Simulation summary

ordered Al0.375In0.625 (space group Amm2, no. 38) | vdW-DF-C09 (remark: doubtful: the cell and its end members may not have kept one structure) | energy of mixing from Al and In in the P63/mmc structure 136.5 meV/atom